[GFN1-xTB (tight binding)] trigonal ordered Ge0.25Si0.75C (P3m1), uniaxially strained by +0.75% along [0001]: calculated Eg = 2.60 eV
[GGA-PBEsol] rhombohedral Mg2SnGeO6 (R3) (remark: doubtful): directional harmonic mean hole mass ⟨1/mh*⟩⁻¹ = 1.862 m0
[HSE06@PBE] TlGaS2, sheet, biaxially strained in plane by +2%: calculated Eg = 1.94 eV
[GGA-PBE] monoclinic Ge3Si2C7 (Cm), (100) plane strained biaxially by +1.2%: volume = 11.4 Å³/atom